Simulation summary

| formula | functional | M-CO stretch of atop CO [cm⁻¹] | C-O stretch of atop CO [cm⁻¹] |
|---|---|---|---|
| Cu3Pt/Re(0001) at −0.2% strain, 190 °C | RPBE harmonic vibrations | 450 | 2040 |